BaFe2ZrO6 [P4/mmm]
functional: DFT-PBEsol
remark: doubtful
net spin moment: 0.4 Bohr magnetons per atom

MoSeTe, sheet, -0.75% uniaxial strain in its plane, at right angles to a shortest lattice vector
functional: DFT-PBE
remark: doubtful
E_vac − E_CBM: 4.2 eV